Simulation summary

crystal, case, functional, remark, forward activation barrier from the adsorbed reactant [eV]
transfer of hfac from adsorbed BOC(CF3)(CHC(CF3)(O)) to the Ru(0001) surface to leave an adsorbed B atom, hfac: hexafluoroacetylacetonate, optB88-vdW//rev-vdW-DF2, "the same calculation in rev-vdW-DF2 missed its lab check; the barrier may be too low, as DFT didn't follow the whole path", 1.18